DFT results

Q: What does r2SCAN give for rhombohedral In₂O₆SbSc (R3, No. 146) (1 + 1 superlattice)?
A: The density is 6.241 g/cm³, the mean distance to the nearest neighbour is 2.149 Å, the lattice constant a is 5.604 Å, the lattice constant c is 14.45 Å, the mean distance from Sb to its 3 nearest neighbours is 2.281 Å and the mean distance from Sc to its 3 nearest neighbours is 2.155 Å.